DFT results

* Y₆Rh₅Cu (Cmmm), (010) slab, 21.5 Å thick: DFT (PBEsol) work function 3.49 eV
* Cd₂Sn₂PSb₃ (C2): DFT-LDA formation energy 0.00 eV atom⁻¹
* SnPbGeBr₆ (P312): r2SCAN+rVV10 volume per atom 32.8 Å^3/atom
* Ru8GeSi7 (P4/mmm): DFT-LDA DOS near E_F (about ±0.4 eV) 0.176 states/eV per atom
* Y₄ScCu₅ (P4/mmm), (101) slab, 13.3 Å thick: HSE06 hybrid DFT DOS near E_F (about ±0.2 eV) 0.537 states/eV per atom
* YTaO₄ (Pmn2₁), neutral vacant O site (VO) (3-fold site), cell size N_atoms = 24: HSE06 hybrid DFT computed widest DOS gap near the Fermi level E_F 4.030 eV, computed electronic gap between occupied and empty levels 0.575 eV; vs measured: undoped YTaO4 (phase not stated): optical gap = 5.1 eV (absorbance spectrum)
* HfSe3 (P21/m): r2SCAN+D3(BJ) computed smallest valence-to-conduction band gap at the same k-point 0.825 eV
* NaHf₂VF₁₁ (C2/m), Br at the F position (Br_F) (site 1 of 5), 1/22 substitution: r2SCAN meta-GGA total spin magnetic moment of the cell 6 μ_B, max. atomic spin moment m_s 2.429 μ_B
* LaRh₃ (C2/m), Pt at the Rh position (PtRh) (site 3 of 3), 1/27 substitution: PET-MAD-S 1.6 (machine-learned potential) energy of substitution -0.83 eV
* TaMoS₄ (R3m): HSE12s DOS near E_F (about ±0.4 eV) 0.299 states/eV per atom
* Ta₂CoAl₃ (P6₃/mmc), neutral vacant Co site (VCo), 36-atom supercell, elemental reference states: HSE06 hybrid DFT (remark: doubtful: it includes the strain energy of another functional's geometry) formation enthalpy 1.63 eV
* K₂CdSiTe₄, (100)-oriented slab, slab thickness of about 13 Å, indexed in the ordered cell, Te atoms nearest the surface replaced with Se: HSE06 hybrid DFT electron affinity (EA) 3.40 eV
* Ga3Al3P4Sb2 (Cm), neutral Al vacancy (site 3 of 3), 36-atom cell, from the pure elements: PET-OMat-S (machine-learned potential) formation enthalpy 2.49 eV
* RbAcIn₂Br₆ (R3), Hg at the In position (HgIn) (site 1 of 2), 1/6 substitution: PET-OMat-S (machine-learned potential) energy of substitution 1.13 eV
* LaH₂Cl (R3̄m), isolated sheet, thickness of 3 layers: HSE06+D3 electron affinity (EA) 3.40 eV
* RhCu₅ (R32), (101̄0) slab, 5.1 Å thick: DFT (PBEsol) surface formation energy 2.06 J/m^2
* RbKMg₂BiSb (Imm2): r2SCAN meta-GGA G_H 13.78 GPa, Hill Young's modulus E_H 34.21 GPa, energy relative to the composition-weighted average of RbKMg₂Bi₂ and RbKMg₂Sb₂ in their P4mm forms 1.238 meV per atom, isotropic Poisson ratio (VRH) 0.241, v_L (polycrystal) 3.139 km s⁻¹, transverse sound velocity v_t of the polycrystalline aggregate 1.833 km s⁻¹
* BaSrMn₂O₅ (P4/mmm), neutral vacant O site (VO) (site 1 of 2), 36-atom supercell, elemental reference states: HSE06 hybrid DFT (remark: not the ground state; doubtful: it includes the strain energy of another functional's geometry) formation enthalpy 3.01 eV
* Ca₃Ag₂ (P4/mbm): MS0 (remark: doubtful: it includes the strain energy of another functional's geometry) formation energy -0.30 eV atom⁻¹
* NiAg2Cu4 (R3m), (11-20) surface, 5.3 Å film: DFT (PBEsol) DOS near E_F (about ±0.2 eV) 0.574 states/eV per atom, DOS spin polarization near E_F -32.46 %, max. atomic spin moment m_s 0.407 μ_B
* TiGeO4 (Cmmm), Al substituting for Ge, 1 in 4: DFT (PBEsol) energy of substitution -1.72 eV
* RhTeBr, isolated sheet: r2SCAN meta-GGA ionisation energy 6.03 eV
* In2Si2O7 (C2/m), Rh substituting for In, 1 in 8: BLYP (remark: doubtful: it includes the strain energy of another functional's geometry) energy of substitution 2.62 eV
* NaNiO2 (P21/c), (010) surface, 4.5 Å film: r2SCAN+rVV10 electron affinity (EA) 4.05 eV
* Hf3S2SeTe3, neutral S vacancy in a sheet, 36-atom cell: DFT (PBEsol) (remark: doubtful) total spin magnetic moment of the cell 0.466 μ_B, max. atomic spin moment m_s 0.026 μ_B
* MgScGa (P31m): r2SCAN meta-GGA DOS near E_F (about ±0.4 eV) 0.364 states/eV per atom
* BaAu₄As₂ (C2/m), (100) slab, 4.0 Å thick: HISS (remark: doubtful) work function 3.86 eV
* TiPdSi (P6̄2m): MS-B86bl computed VBM–CBM gap 0.00 eV
* InGaAlP₃ (P1): HSE06 hybrid DFT computed widest DOS gap near the Fermi level E_F 2.075 eV, computed electronic gap between occupied and empty levels 2.075 eV
* Cd₂ZnS₂Te (Cm): DFT-LDA computed widest DOS gap near the Fermi level E_F 0.300 eV, computed electronic gap between occupied and empty levels 0.300 eV
* WCo (P6₃/mmc), Al at the Co position (AlCo), 1/18 substitution: r2SCAN meta-GGA unit cell dimension a 4.804 Å, cell parameter along the c axis 7.779 Å, ⟨d⟩ from the doped site to its 12 NNs 2.631 Å, relative variation of the volume per atom 0.724 %
* half-Heusler TiIrAs (F-43m), (110) surface, 8.3 Å film: HISS+SOC computed smallest valence-to-conduction band gap at the same k-point 0.716 eV